crystal & symmetry & case & method & remark & result \\
\hline
unsupported 8-cation-layer Hf$_{0.5}$Zr$_{0.5}$O$_2$ (011) slab cleaved from the monoclinic P21/c phase & - & Hf and Zr in alternate planes, with 1 HF taken up on each face per 38 Å² cell & r2SCAN+rVV10 & not checked against measurements; sensitive to the arrangement of H & change from the bulk in the spacing between cation layers 1 and 2 (counted from the face with the higher vacuum level) -8.0 %; change from the bulk in the spacing between cation layers 2 and 3 (counted from the face with the higher vacuum level) 2.9 %; change from the bulk in the spacing between cation layers 3 and 4 (counted from the face with the higher vacuum level) -1.3 %; change from the bulk in the spacing between cation layers 4 and 5 (counted from the face with the higher vacuum level) 1.0 %; change from the bulk in the spacing between cation layers 5 and 6 (counted from the face with the higher vacuum level) -1.2 %; change from the bulk in the spacing between cation layers 6 and 7 (counted from the face with the higher vacuum level) 2.8 % \\
Au & Fm$\bar{3}$m & Li in solid solution & optB86b-vdW on r2SCAN geometries & the same calculation in r2SCAN missed its lab check on differences between solutes & equilibrium activation energy of diffusion by vacancies, from its most stable site 1.23 eV \\
gaseous Ni(MeCp) & - & name: (methylcyclopentadienyl)nickel & binary-encounter-Bethe (BEB) theory on G0W0 levels//ωB97X-D3(BJ) & not checked against measurements & peak total electron-impact ionization cross section 19.9 Å²; electron energy at the peak of the ionization cross section 80 eV \\
plasma-free ALD of Ti$_5$Si$_3$ on Si/Ti-terminated Ti$_5$Si$_3$(0001) using Ti(N(CH$_3$)$_2$)4 followed by SiHCl$_3$ and then H$_2$ & - & doses: 10 Pa for 2 s then 100 Pa for 10 s then 100 Pa for 10 s, with 5 s purges & a mean-field microkinetic model on RPBE//rev-vdW-DF2 (worse than guessing on published processes) & this model missed its lab check; the model has no sink for the precursor's carbon, so any that stays limits growth; some by-products' volatility is assumed; no growth of Ti5Si3; that may be false, as this functional puts deposition too far uphill & net Si growth per cycle (100 °C) 0.00 atoms/nm²; net Ti growth per cycle (100 °C) 0.00 atoms/nm² \\